Simulation summary

| Formula | Symmetry | Case | Theory | Remark | Result |
|---|---|---|---|---|---|
| Cu₃SbS₄ | Pmn2₁, no. 31 | indium atom occupying a copper lattice site (In_Cu) (site 2 of 2), 1/12 substitution | r2SCAN | - | cell parameter a 7.609 Å; unit-cell edge length b 6.596 Å; length of lattice vector c 6.363 Å; doped-site bond distance d_avg, averaged over the 4 nearest neighbours 2.482 Å; relative change in volume per atom 3.134 % |
| ScOI | - | nitrogen atom occupying an oxygen lattice site (N_O) (site 2 of 2) in a sheet, 1/8 substitution | r2SCAN | - | cell parameter a 3.814 Å; unit-cell edge length b 7.311 Å; vertical height h between the lowest and highest atoms 6.593 Å; doped-site bond distance d_avg, averaged over the 4 nearest neighbours 2.053 Å; areal strain based on area per atom -0.227 % |
| Nb₂MoRu₉ | P4/mmm, no. 123 | - | r2SCAN | - | cell parameter a 3.856 Å; length of lattice vector c 11.59 Å |
| Sr2Ca2Au | C2/m | - | r2SCAN | doubtful: the cell's symmetry or starting geometry may have kept it from a lower structure | cell parameter a 8.373 Å; unit-cell edge length b 13.70 Å; length of lattice vector c 8.128 Å |